tetragonal ordered Ti2Sn0.5Ge0.5AsTe2 in I-42m | r2SCAN+D3(BJ) | formation energy from the elements: -0.62 eV per atom